| Formula | Symmetry | Case | Functional | Electronic DOS in a window of about ±0.4 eV centered on the Fermi energy [states/eV per atom] |
|---|---|---|---|---|
| IrY4Mg3 | No. 123 | Sc(Y) (14-fold site), 1 in 16 | DFT (PBEsol) | 0.834 |